Calculated properties

Si, (Ag_Si + H_i) complex, charge -1, spin 1/2, about Cs symmetry, nucleus: Si with 3 Si at 2.32 to 2.36 Å and 1 Ag at 2.46 Å, with the most spin, mean of 2 alike
functional: DD-PBE0 on HSE06 geometries
remark: not fully relaxed; the isotropic part lacks core polarization
A_iso(²⁹Si): -114 MHz
anisotropic part b of the silicon-29 hyperfine interaction (where A∥ = a + 2b): -23.7 MHz